Calculated properties

Crystal  Space group  Functional  Result
SrPd2Bi3  C2/m  r2SCAN+rVV10  EFG tensor eigenvalue Vzz for Sr 4.06 ×10²¹ V/m²; Sr-site field-gradient asymmetry parameter 0.55; absolute value of eQV_zz/h at the strontium nucleus 29.9 MHz; highest NQR transition frequency for Sr 4.87 MHz
Tl3Sc2CrTe6  #12  r2SCAN+rVV10  EFG tensor eigenvalue Vzz for Sc -0.17 ×10²¹ V/m²; Sc-site field-gradient asymmetry parameter 0.02; absolute value of eQV_zz/h at the scandium nucleus 0.911 MHz; highest NQR transition frequency for Sc 0.195 MHz; EFG tensor eigenvalue Vzz for Cr -0.47 ×10²¹ V/m²; Cr-site field-gradient asymmetry parameter 0.61
MnGaF5  #15  r2SCAN+U  EFG tensor eigenvalue Vzz for Mn -5.10 ×10²¹ V/m²; Mn-site field-gradient asymmetry parameter 0.10; absolute value of eQV_zz/h at the manganese nucleus 40.7 MHz; highest NQR transition frequency for Mn 12.2 MHz; EFG tensor eigenvalue Vzz for Ga 5.77 ×10²¹ V/m²; Ga-site field-gradient asymmetry parameter 0.51
RaSc2F8  #12  r2SCAN meta-GGA  EFG tensor eigenvalue Vzz for Ra 3.47 ×10²¹ V/m²; Ra-site field-gradient asymmetry parameter 0.54; EFG tensor eigenvalue Vzz for Sc 1.14 ×10²¹ V/m²; Sc-site field-gradient asymmetry parameter 0.98; absolute value of eQV_zz/h at the scandium nucleus 6.04 MHz; highest NQR transition frequency for Sc 1.16 MHz
Ca2MgRh4As3  #115  r2SCAN meta-GGA  EFG tensor eigenvalue Vzz for Ca 1.19 ×10²¹ V/m²; Ca-site field-gradient asymmetry parameter 0.25; absolute value of eQV_zz/h at the calcium nucleus 1.17 MHz; highest NQR transition frequency for Ca 0.249 MHz; EFG tensor eigenvalue Vzz for Mg -0.19 ×10²¹ V/m²; Mg-site field-gradient asymmetry parameter 0.00
La2Ni3AgSi4  #115  r2SCAN meta-GGA  EFG tensor eigenvalue Vzz for La 4.88 ×10²¹ V/m²; La-site field-gradient asymmetry parameter 0.29; absolute value of eQV_zz/h at the lanthanum nucleus 24.3 MHz; highest NQR transition frequency for La 5.16 MHz; EFG tensor eigenvalue Vzz for Ag -1.24 ×10²¹ V/m²; Ag-site field-gradient asymmetry parameter 0.00
KTl2VO4  #31  r2SCAN+rVV10  EFG tensor eigenvalue Vzz for V 0.82 ×10²¹ V/m²; V-site field-gradient asymmetry parameter 0.46; absolute value of eQV_zz/h at the vanadium nucleus 1.02 MHz; highest NQR transition frequency for V 0.215 MHz
Ba3Sn2O7  #139  r2SCAN meta-GGA  EFG tensor eigenvalue Vzz for Sn -5.18 ×10²¹ V/m²; Sn-site field-gradient asymmetry parameter 0.00
ScVO2(SeO3)2  #14  r2SCAN meta-GGA  EFG tensor eigenvalue Vzz for Sc -2.17 ×10²¹ V/m²; Sc-site field-gradient asymmetry parameter 0.47; absolute value of eQV_zz/h at the scandium nucleus 11.5 MHz; highest NQR transition frequency for Sc 2.41 MHz; EFG tensor eigenvalue Vzz for V 4.27 ×10²¹ V/m²; V-site field-gradient asymmetry parameter 0.19
Ba2SrSn2  #127  r2SCAN meta-GGA  EFG tensor eigenvalue Vzz for Ba 8.36 ×10²¹ V/m²; Ba-site field-gradient asymmetry parameter 0.33; absolute value of eQV_zz/h at the barium nucleus 47.7 MHz; highest NQR transition frequency for Ba 24.3 MHz; EFG tensor eigenvalue Vzz for Sr 7.07 ×10²¹ V/m²; Sr-site field-gradient asymmetry parameter 0.00
TlRh(SO4)2  #12  r2SCAN meta-GGA  EFG tensor eigenvalue Vzz for Tl -7.85 ×10²¹ V/m²; Tl-site field-gradient asymmetry parameter 0.65; EFG tensor eigenvalue Vzz for Rh 1.64 ×10²¹ V/m²; Rh-site field-gradient asymmetry parameter 0.51; EFG tensor eigenvalue Vzz for S -2.56 ×10²¹ V/m²; S-site field-gradient asymmetry parameter 0.24
Tb2Ni2Zn  #71  r2SCAN meta-GGA  EFG tensor eigenvalue Vzz for Ni 5.77 ×10²¹ V/m²; Ni-site field-gradient asymmetry parameter 0.17; absolute value of eQV_zz/h at the nickel nucleus 22.6 MHz; highest NQR transition frequency for Ni 11.4 MHz; EFG tensor eigenvalue Vzz for Zn 7.55 ×10²¹ V/m²; Zn-site field-gradient asymmetry parameter 0.61
Ti9In2Ga  #123  r2SCAN meta-GGA  EFG tensor eigenvalue Vzz for In 0.08 ×10²¹ V/m²; In-site field-gradient asymmetry parameter 0.00; absolute value of eQV_zz/h at the indium nucleus 1.51 MHz; highest NQR transition frequency for In 0.251 MHz; EFG tensor eigenvalue Vzz for Ga -0.35 ×10²¹ V/m²; Ga-site field-gradient asymmetry parameter 0.00
Sr2AmVO6  Fm-3m  r2SCAN meta-GGA  EFG tensor eigenvalue Vzz for Sr -0.52 ×10²¹ V/m²; Sr-site field-gradient asymmetry parameter 0.00; absolute value of eQV_zz/h at the strontium nucleus 3.85 MHz; highest NQR transition frequency for Sr 0.642 MHz; EFG tensor eigenvalue Vzz for V 2.17 ×10²¹ V/m²; V-site field-gradient asymmetry parameter 0.00
Mg31NiO32  #221  r2SCAN+U  EFG tensor eigenvalue Vzz for Ni 0.00 ×10²¹ V/m²
TaNi4P2  #136  r2SCAN meta-GGA  EFG tensor eigenvalue Vzz for Ta -13.3 ×10²¹ V/m²; Ta-site field-gradient asymmetry parameter 0.76; absolute value of eQV_zz/h at the tantalum nucleus 1016 MHz; highest NQR transition frequency for Ta 204 MHz; EFG tensor eigenvalue Vzz for Ni -4.00 ×10²¹ V/m²; Ni-site field-gradient asymmetry parameter 0.61